{"formula": "isolated C⁰–V⁰ atom pair", "case": "lowest state identified, atoms colliding head-on, vs. initial relative kinetic energy", "xc": "scalar-relativistic CCSD(T)", "remark": "not checked against measurements", "r_min(E = 1000 eV) [Å]": 0.3285, "r_min(E = 3000 eV) [Å]": 0.201}
{"formula": "wurtzite GaN containing 8.33 at.% gadolinium relative to total cations", "case": "(0001) film with ε_xx = ε_yy = -1% in the film plane, one Ga44Gd4N48 SQS supercell, all dipoles reversed together via the layered hexagonal structure", "xc": "GGA-PBEsol", "remark": "the same calculation in r2SCAN+rVV10 missed its lab check; real films switch at far lower fields", "forward-switching intrinsic E_c, from the steepest gradient of the energy–polarization path [MV/cm]": 42.9, "backward intrinsic coercive field (maximum-slope estimate from the switching path) [MV/cm]": 42.8}